Computed values

| Compound | System | Theory | Remark | Effective coordination number in cation layer 7 (counted from the polarization's positive face) | Effective coordination number in cation layer 8 (counted from the polarization's positive face) |
|---|---|---|---|---|---|
| free-standing (101) slab of polar orthorhombic (Pca21) ZrO2 with 8 cation layers | polar axis c, with 3 × (O replaced by NH) on each face per 37 Å² cell | r2SCAN+rVV10 | not checked against measurements; it may have no barrier to the lower form; only metastable | 6.2 | 5.1 |